First-principles data

| formula | space group | theory | theoretical E<sub>gap</sub> [eV] |
|---|---|---|---|
| LuAuSi | P6<sub>3</sub>/mmc, hexagonal | HSE06 hybrid DFT | 0.00 |